First-principles data

Within r2SCAN meta-GGA, TaRbSI2Cl2 (No. 5) (remark: doubtful: the cell and its end members may not have kept one structure) is found to have a ΔH_mix relative to RbTaSCl4 (C2) and RbTaSI4 (C2) of 11.77 meV per atom.